Compound; Method; Remark; Calculated Tauc gap [eV]; Refractive index at 633 nm
melt-quenched amorphous Zr0.57Al0.32Nb0.11O1.895; r2SCAN with HSE06's shift; a learned potential made the glass; 4.67; 2.081